the orthorhombic CsO$_{3}$Cl (100) surface in Pmn2$_{1}$ (13.1 Å film) was studied in GGA-PBE, where its mean distance to the closest neighbouring atom equals 1.845 Å, its film thickness t from the outermost nuclear positions equals 11.90 Å and its minimum distance between any two atoms equals 1.506 Å. the orthorhombic VTaO$_{4}$ (010) surface in Cmmm (6.7 Å film) was studied in GGA-PBEsol, where its E$_{surf}$ equals 0.5 J/m^2. trigonal ordered GaP$_{0.5}$As$_{0.5}$ in P3m1 was studied in GGA-PBEsol, where its cell parameter a equals 3.909 Å, its unit cell dimension c equals 12.89 Å, its ρ$_{calc}$ equals 4.775 g/cc, its mean distance to the closest neighbouring atom equals 2.387 Å and its minimum distance between any two atoms equals 2.362 Å. The (100) surface of SnPbGe2 in Pmn21 (4.4 Å film) was studied in LDA, where its electron affinity equals 4.5 eV.